Task: estimate the DFT (LDA) result for a (100)-oriented WMoN2 surface [Pnnm] (d_slab = 9.8 Å).
Answer: surface energy per unit area 2.51 J m⁻²

Q: What does DFT (r2SCAN) give for the (001) surface of Pb3Se2Te [Immm] (13.2 Å film)?
A: The surface energy per unit area is 0.34 J m⁻².